DFT results

We ran r2SCAN+rVV10 on CdTlKBr₄ [#11] and found that its electrons per atom (filled shells, K 3p) is 6.0, its band centre from the valence band top (filled shells, K 3p) is -12.11 eV, its electrons per atom (filled shells, Tl 6s) is 2.0, its band centre from the valence band top (filled shells, Tl 6s) is -3.20 eV, its electrons per atom (filled shells, Tl 6p) is 0.8 and its electrons per atom (filled shells, Cd 4d) is 10. We ran r2SCAN+rVV10 on BiBaS₃ [#19] and found that its band centre from the valence band top (filled shells, S 3p) is -2.41 eV. When AuCu₆Ni₂ [#166] is calculated with DFT-r2SCAN, the nearest neighbours (Cu–Cu) is 2.34 Å, the nearest neighbours (Ni–Ni) is 2.34 Å and the nearest neighbours (Ni–Au) is 2.55 Å. When Pd14AuTe [Amm2] is calculated with DFT-r2SCAN, the electrons per atom (filled shells, Pd 4d) is 9.3, the band centre from the Fermi level (filled shells, Pd 4d) is -2.41 eV, the electrons per atom (filled shells, Au 5d) is 9.7, the band centre from the Fermi level (filled shells, Au 5d) is -4.36 eV, the electrons per atom (filled shells, Te 5s) is 1.7 and the band centre from the Fermi level (filled shells, Te 5s) is -12.58 eV.